Task: estimate the r²SCAN+rVV10 result for N at the coincidence interface of Ru(0001) with two sheets of graphene (substituting on the most compressed Ru site, one solute atom per 0.82 nm², matched at 13:16 surface cells, rotated by 13.9°, graphene strained by -1% and -1%) (remark: not checked against measurements; an idealized interface, with no sites tried inside the graphene).
Answer: solute trapping energy relative to an interstitial site in bulk Ru, negative if trapped -0.29 eV

Task: estimate the r²SCAN with HSE06 band edges result for a substitutional Bi impurity at the In site ($\mathrm{Bi_{In}}$) in bixbyite In$_{2}$O$_{3}$ (on the 24d site with 6 O neighbours at a mean 2.19 Å) (remark: such peaks were too low in GaN).
Answer: luminescence band maximum for radiative capture of a hole by the defect with charge +1 0.79 eV

Q: What does rev-vdW-DF2 give for N(CH$_{3}$)$_{2}$ adsorbed on (110)-oriented, Al/Ni-terminated NiAl after prior adsorption of 6.4 O atoms per nm² (0.94 nm² cell) (remark: the search may have missed a lower arrangement of the layer)?
A: The Bader net charge Q$_{ads}$ is -0.80 e, the ΔΦ$_{ads}$ is -0.69 eV and the maximum harmonic vibrational wavenumber of the adsorbate is 3057 cm-1.

Task: estimate the optB86b-vdW result for a parallel bilayer of WS2 on MoS2 in AbA AbA stacking (sites lettered from the bottom, anions in capitals, strained to a common lattice) (remark: not checked against measurements; sensitive to the choice of valence shells).
Answer: total energy relative to the AbA BcB configuration 66.86 meV per unit cell and perpendicular distance between facing atomic planes of neighbouring layers 3.645 Å

Task: estimate the r²SCAN+rVV10 result for a full inhibitor layer of hexafluoroacetylacetone (enol) (bound by Hhfac → C5HO2F6* + ½ H2) on pristine Mo(110) (1.54 nm² cell, 2.6 molecules per nm²) (remark: this method missed its lab check on layers' densities and losses).
Answer: average reaction energy per molecule -3.83 eV and reaction energy for refilling the vacancy left by the most weakly bound molecule -2.89 eV

Task: estimate the ωB97X-D3(BJ) result for the product complex for the gas-phase silylation reaction HfCl$_{4}$ + SiHCl$_{3}$ → Hf(SiCl$_{3}$)Cl$_{3}$ + HCl (singlet).
Answer: r_Hf–Cl (bond cleaved in the reaction) 2.80 Å, Mayer bond order for the hafnium–chlorine bond that undergoes cleavage in the reaction 0.32, r_H–Si (bond cleaved in the reaction) 2.84 Å, Mayer bond order for the hydrogen–silicon bond that undergoes cleavage in the reaction 0.00, Hf–Si separation for the bond created by the reaction 2.68 Å and MBO(Hf–Si) for the bond formed during the reaction 0.70

Q: What does HSE06 on r²SCAN geometries give for P6_3mc ZnO with a substitutional Zr_Zn concentration of 8.8×10²⁰ cm⁻³ (2.08% of Zn sites) (periodic array of neutral dopants, at the undoped r2SCAN lattice, no spin-orbit coupling) (remark: this method missed its lab check)?
A: The ΔE$_{BM}$ (pristine host, rigid-band model, equal electron density) is 1.632 eV, the rigid-band conductivity effective mass of the pure host at the same free-electron density is 0.494 mₑ and the unscreened plasmon energy of the undoped host at matched electron density in the rigid-band approximation (RBA) is 2.22 eV.

Q: What does RPBE+D4 give for diffusion of the Si self-interstitial in bulk tetragonal MoSi2 (remark: the same calculation in r2SCAN missed its lab check)?
A: The activation energy for migration is 0.46 eV.

Task: estimate the rev-vdW-DF2 result for the dissociation of SiCl$_{2}$OC(CH$_{3}$)(CHC(CH$_{3}$)(O))* into acac* and SiCl$_{2}$* on Ru/Si-terminated RuSi(110) (CsCl structure) (acac: acetylacetonate).
Answer: oxygen-silicon distance in the activated complex (bond being broken) 2.93 Å, rigid-slab imaginary frequency at the first-order saddle point, given as a positive number 30 cm-1, Q$_{ads}$^TS (Bader, net) -0.82 e and ZPE(TS) − ZPE(reactant state) -0.02 eV

Q: What does rev-vdW-DF2 give for SiH2Cl2 adsorbed on Si-terminated CoSi2(111) precovered with 5.4 SiCl per nm² (1.12 nm² cell)?
A: The Bader net charge Q$_{ads}$ is -0.04 e, the ΔΦ$_{ads}$ is 0.04 eV and the maximum harmonic vibrational wavenumber of the adsorbate is 2202 cm-1.

Q: What does DFT-r2SCAN give for defect complex of an oxygen vacancy and an added nitrogen atom near the a-SiO$_{2}$/a-InGaZnO$_{4}$ heterointerface (1.2 Å into the amorphous InGaZnO4 from interface 2) (remark: one site in one model; an unsure charge correction; not checked against measurements)?
A: The nitrogen binding energy (positive when bound, relative to the free atom) for a charge-conserving reaction at q = -1 is 5.85 eV.

Q: What does DFT-r2SCAN give for wurtzite-structure Al$_{0.67}$Sc$_{0.33}$N with 2.08% of its cation sites occupied by B (stress-free, one quasi-random Al31Sc16BN48 cell) (remark: the same calculation in r2SCAN+rVV10 missed its lab check)?
A: The basal-plane high-frequency permittivity ε$_{∞}$,11, 3 ∥ c is 4.98 and the ε$_{zz}$^∞ (z ∥ c) is 5.23.